DFT results

Within WC, hexagonal TiSiC2 (space group P63mc) (+1.6% biaxial strain in the (11-20) plane) is found to have an electron effective mass of 0.69 mₑ.

Within SevenNet-l3i5 (machine-learned potential), PbAl2TiO6 (space group I-42m) is found to have an atomic volume of 10.3 Å³/atom.